DFT results

We ran LAK on r2SCAN geometries on the O atom (of those within 4 Å) whose 1s level changes most at an O vacancy (charge +2) in amorphous In-Ga oxide (In:Ga = 1:2) (remark: such values missed their lab check; a learned potential made the glass; some sites include a lasting rearrangement of the glass) and found that its mean magnitude of the ¹⁷O quadrupolar coupling constant C_Q over 37 sites is 4.59 MHz, its minimum magnitude of the ¹⁷O quadrupolar coupling constant C_Q over 37 sites is 0.58 MHz, its ¹⁷O NMR quadrupolar coupling magnitude abs(C_Q), highest of 37 sites is 6.75 MHz, its 1σ spread in the magnitude of C_Q(¹⁷O) across 37 sites is 1.69 MHz, its average absolute quadrupolar coupling constant C_Q of O-17, 8 sites bonded to 3 Ga is 5.58 MHz and its 5-site mean of the magnitude of C_Q = eQV_zz/h for O-17 bound to 2 In and 1 Ga is 5.59 MHz.
When the O atom (of those within 4 Å) whose 1s level changes most at an O vacancy (charge 0) in amorphous In-Ga oxide (In:Ga = 1:5) is calculated with HSE06 on r2SCAN geometries (remark: such values missed their lab check; a learned potential made the glass; some sites include a lasting rearrangement of the glass), the mean magnitude of the ¹⁷O quadrupolar coupling constant C_Q over 32 sites is 5.23 MHz, the minimum magnitude of the ¹⁷O quadrupolar coupling constant C_Q over 32 sites is 2.99 MHz, the ¹⁷O NMR quadrupolar coupling magnitude abs(C_Q), highest of 32 sites is 6.73 MHz, the 1σ spread in the magnitude of C_Q(¹⁷O) across 32 sites is 0.95 MHz, the average absolute quadrupolar coupling constant C_Q of O-17, 4 sites bonded to 2 Ga is 5.32 MHz and the average absolute quadrupolar coupling constant C_Q of O-17, 15 sites bonded to 3 Ga is 5.57 MHz.
We ran LAK on r2SCAN geometries on a hydroxyl's O at interstitial H (charge -1; with two electrons trapped on metals) in amorphous ternary oxide containing gallium and zinc in a mole ratio of 1 to 5 (remark: such values missed their lab check; a learned potential made the glass; some sites may ionize in a larger cell; most sites include a lasting rearrangement of the glass; most sites are probably less stable than at charge +1) and found that its mean magnitude of the ¹⁷O quadrupolar coupling constant C_Q over 30 sites is 5.55 MHz, its minimum magnitude of the ¹⁷O quadrupolar coupling constant C_Q over 30 sites is 2.81 MHz, its ¹⁷O NMR quadrupolar coupling magnitude abs(C_Q), highest of 30 sites is 7.58 MHz, its 1σ spread in the magnitude of C_Q(¹⁷O) across 30 sites is 1.12 MHz, its 5-site mean of the magnitude of C_Q = eQV_zz/h for O-17 bound to 1 Ga and 1 Zn is 6.11 MHz and its 3-site mean of the magnitude of C_Q = eQV_zz/h for O-17 bound to 1 Ga and 2 Zn is 5.61 MHz.
We ran DFT-r2SCAN on a hydroxyl's O at an O vacancy holding two H (charge +2) in amorphous In-Zn oxide (In:Zn = 1:2) (remark: such values missed their lab check; a learned potential made the glass) and found that its mean magnitude of the ¹⁷O quadrupolar coupling constant C_Q over 7 sites is 5.41 MHz, its minimum magnitude of the ¹⁷O quadrupolar coupling constant C_Q over 7 sites is 4.32 MHz, its ¹⁷O NMR quadrupolar coupling magnitude abs(C_Q), highest of 7 sites is 6.52 MHz and its 1σ spread in the magnitude of C_Q(¹⁷O) across 7 sites is 0.84 MHz.